DFT results

compound & case & functional & remark & mean length of the stretching bonds [Å] \\
\hline
hydroxylated α-cristobalite SiO$_2$(101) (single silanols, 4.9 OH/nm²) & band of the Si-O stretch of OH bonded to Si (one mode per cell) at the reacting site after the step O-H* + Hf(NEt2)4 → O-Hf(NEt2)3* + HNEt2, 1.6 nm² cell & rev-vdW-DF2 & the product may have lower forms & 1.621 \\